DFT results

DFT (r2SCAN) gives an oxygen self-interstitial paired with an arsenic-on-silicon substitution (O_i–As_Si) in α-quartz SiO2 (P3221, no. 154) (charge +1, atom: O with 1 O at 1.48 Å and 1 As at 1.73 Å, part of the defect) a Bader charge of O (ground state) of -0.56 e and a change in the Bader charge of O (from the perfect crystal) of 1.06 e. r2SCAN on r2SCAN+rVV10 geometries predicts that a surface O atom (bonded to 2 H and Hf; donating 2 H bonds to O; 1.2 Å below the adsorbate-free surface's top heavy atom) beside reacted CF3COOH (split into C2F3O2 (on Hf) and H (on O)) on HfO2 (amorphous, 6.7 surface OH per nm²) (surface coverage 0.84 nm⁻²) (remark: one small patch, and a learned potential made the glass; other products may be lower) has a Bader charge of O (ground state) of -1.35 e and a Bader charge of O (with the core hole, counting its charge) of -0.98 e. r2SCAN on r2SCAN+rVV10 geometries predicts that a surface O atom (bonded to H and Al, and to Mo of the adsorbate; donating 2 H bonds to O; 0.7 Å above the adsorbate-free surface's top heavy atom) beside intact adsorbed MoOCl4 on α-Al2O3 (0001) (hydroxylated, bridging OH: 15.3 nm⁻²) (surface coverage 0.73 nm⁻²) (remark: a bond of the surface opens; less sure, as electrons probably drifted into a level that the hole pulls down) has a Bader charge of O (with the core hole, counting its charge) of -0.87 e.